Compound  Theory  Remark  Barrier to pass through the sheet from its physisorption well [eV]
single He atom on freestanding graphene with one C monovacancy  HSE06-D3(BJ) on r2SCAN+rVV10 geometries  r2SCAN+rVV10 missed its lab check on the few such cases measured; assumes that the spin changes freely; partly strain, at r2SCAN+rVV10's lattice constant  3.45